Computed values

When Cd3Zn3Te2S2Se2 in Cm is calculated with PBEsol, the VRH shear modulus G is 20.35 GPa, the E_VRH is 54.28 GPa, the ΔH_mix relative to Cd3Zn3S4Se2 (Cm) and Cd3Zn3Te4Se2 (Cm) is 19.92 meV per atom, the polycrystalline Poisson's ratio ν (Hill average) is 0.334, the vL (polycrystal) is 3.878 km/s and the vt (polycrystal) is 1.936 km/s.
We ran PET-MAD-S 1.6 (machine-learned potential) on Sc6Bi3Te2S in C2/m and found that its VRH shear modulus G is 37.50 GPa, its E_VRH is 93.69 GPa, its maximum phonon frequency at Γ (simulation cell) is 272.9 cm^-1, its ΔH_mix relative to Sc2BiTe (R-3m) and Sc2BiS (R-3m) is 9.968 meV per atom, its polycrystalline Poisson's ratio ν (Hill average) is 0.249 and its vL (polycrystal) is 4.121 km/s.
We ran PET-MAD-S 1.6+D3(BJ) (machine-learned potential) on CaYIr in F-43m and found that its VRH shear modulus G is 10.79 GPa, its E_VRH is 30.74 GPa, its elastic stiffness c11 is 136.8 GPa, its elastic stiffness c12 is 32.89 GPa, its elastic stiffness c44 is 0.36 GPa and its polycrystalline Poisson's ratio ν (Hill average) is 0.424.
When rock-salt CaPo is calculated with PBEsol, the VRH shear modulus G is 21.93 GPa, the E_VRH is 54.76 GPa, the elastic stiffness c11 is 83.70 GPa, the elastic stiffness c12 is 12.58 GPa, the elastic stiffness c44 is 15.70 GPa and the polycrystalline Poisson's ratio ν (Hill average) is 0.248.